DFT results

tetragonal ordered AlP0.5As0.5 (space group P-4m2), at 8 GPa
functional: PET-MAD-S 1.6 (machine-learned potential)
cell volume per atom: 19.8 Å³ per atom

monoclinic Ag2In (space group C2/c)
functional: hybrid DFT (HSE06)
cell volume per atom: 19.2 Å³ per atom

rhombohedral ScPdCu3Ni (space group R3m)
functional: PET-OMat-S (machine-learned potential)
cell volume per atom: 13.5 Å³ per atom

HfPt2 (space group I4/mmm)
functional: r2SCAN+D3(BJ)+SOC
cell volume per atom: 16.9 Å³ per atom

trigonal TaNb2Ru2N5 (space group P3m1)
functional: DFT (PBEsol)
cell volume per atom: 10.4 Å³ per atom

tetragonal PtCd (space group P4/nmm)
functional: DFT (r2SCAN)
cell volume per atom: 17.6 Å³ per atom

cubic LuAl (space group Pm-3m)
functional: SevenNet-l3i5 (machine-learned potential)
cell volume per atom: 21.8 Å³ per atom

hexagonal HfTiCSb (space group P-6m2)
functional: PET-OMat-S (machine-learned potential)
cell volume per atom: 16.3 Å³ per atom